| Crystal | Symmetry | System | Method | Remark | Result |
|---|---|---|---|---|---|
| In4Al3As6Sb | Cm | neutral arsenic-site vacancy (site 3 of 6), 42-atom supercell, referenced to the pure elements | hybrid DFT (HSE06) | doubtful: it includes the strain energy of another functional's geometry | defect formation energy 2.95 eV |
| Y3Mn2Ni7 | C2/m | Re substituting for Mn, 1 in 6 | DFT-PBEsol | - | lattice constant a 8.621 Å; lattice constant b 4.973 Å; lattice constant c 8.525 Å; mean distance from the doped site to its 6 nearest neighbours 2.483 Å; change in volume per atom 0.001 % |
| RbScS2O8 | P-3 | neutral oxygen-site vacancy (4-fold site), cell size N_atoms = 36 | hybrid DFT (HSE06) | doubtful: the cells may differ in a second way, such as a distortion that only some of them made, so their differences needn't come from the stated change | mean outward shift of the defect site's first shell of neighbours -0.074 Å; largest shift of a host atom 0.255 Å |
| In3N2P | Cc | arsenic-on-phosphorus substitution, 1-in-6 replacement | r²SCAN+D3(BJ)-ATM | doubtful: it includes the strain energy of another functional's geometry | substitution energy 0.21 eV |
| YNbAsO | P4/nmm | (100) surface, slab thickness = 9.8 Å | TM | - | density of states within about 0.2 eV of the Fermi level 0.457 states/eV per atom |
| LiNbO2 | R3m | (11-20) surface, 8.7 Å film | r²SCAN+D3(BJ) | - | ionization energy 3.14 eV |
| NiAs-type SnCu | P63/mmc | Pd substituting for Sn, 1 in 16 | BEEF-vdW | - | substitution energy 0.31 eV |
| FeCoPt4Ni2 | I4/mmm | (100) surface, 3.8 Å film | hybrid DFT (HSE06) | doubtful: the cells may be in different spin or electronic states, so their differences needn't come from the stated change | net moment 1.19 μB/atom |
| Ag3VTe4 | Pmn21 | Mo substituting for V, 1 in 4 | DFT-PBEsol | - | net spin moment of the cell 0.997 μB; largest spin moment on one atom 0.366 μB |
| MgO2 | Pa-3 | Bi substituting for Mg, 1 in 16 | PET-OMat-S (machine-learned potential) | - | substitution energy 4.61 eV |
| Al4GaN3As2 | P1 | - | DFT (LDA) | doubtful: it includes the strain energy of another functional's geometry | energy of mixing from Ga5N3As2 and Al5N3As2 in the C2 structure 20.06 meV/atom |
| Rh2Zn4GeSi | P-6m2 | (11-20) surface, 6.1 Å film | r²SCAN+SOC | - | computed band gap 0.00 eV |
| cesium potassium osmium oxide Cs2K2OsO4 | C2/m | antimony-on-osmium substitution, 1-in-4 replacement | DFT-PBEsol | - | net spin moment of the cell 7 μB; largest spin moment on one atom 0.881 μB |
| AsO2 | - | freestanding sheet | LAK | - | ionization energy 9.03 eV |
| intermetallic Ca5Au4In | P4/mmm | (101) surface, slab thickness = 10.5 Å | HSE12s | - | density of states within about 0.2 eV of the Fermi level 0.526 states/eV per atom |
| Ga2SeS | R3m | freestanding sheet, 2 ML | DFT (LDA) | doubtful | ionization energy 6.09 eV |